Computed values

## Zn₃Al₂Te₆ in R3
GAM results
remark: doubtful: it includes the strain energy of another functional's geometry
E_form: -0.1 eV atom⁻¹

## KSrRhH₆(110) surface in F4̄3m, 5.4 Å thick film
r²SCAN+D3(BJ)-ATM results
electron affinity χ: 1.3 eV

## KClF6 in R-3
HSE results
calculated band gap E_g: 4.6 eV

## ScNiSn in P6̄2m
GGA-PBEsol results
density of states within about 0.4 eV of the Fermi energy: 0.397 states/eV per atom

## CdSnTe₂ in P4/mmm
RPA@r²SCAN results
enthalpy of mixing ΔH_mix from the Fm3̄m end members SnTe and CdTe: -5.152 meV/atom

## Mn₂CrCGe(100) surface in I4/mcm, 7.8 Å thick film
HSE results
calculated band gap E_g: 0.0 eV

## LaAu2ZnGa in F222
MACE-MPA-0 (machine-learned potential) results
Voigt–Reuss–Hill shear modulus: 12.96 GPa
E_VRH: 36.88 GPa
ν_H: 0.423
longitudinal wave speed c_L in a polycrystal: 3.070 km s⁻¹
polycrystalline transverse sound velocity: 1.120 km s⁻¹
Debye temperature derived from elastic moduli: 136.2 K

## WAl in Fd-3m
GGA-PBEsol results
density of states within about 0.2 eV of the Fermi energy: 0.243 states/eV per atom
Fermi-surface average of v_F: 4.343 10⁵ m/s

## In₂AlGa₅Te₄S₄ in Cm
PET-OMAD-S+D3(BJ) (machine-learned potential) results
volume per atom: 25 Å³/atom

## LaZrPd2Sb2 in P-3m1, (10-10) surface, 7.9 Å film
rev-vdW-DF2 results
electron work function: 4.5 eV

## orthorhombic PdGe
HSE results
density of states within about 0.2 eV of the Fermi energy: 0.197 states/eV per atom

## MnCu₂Zn₆(010) surface in C2/m, 7.6 Å thick film
HSE results
remark: not the ground state
calculated band gap E_g: 0.0 eV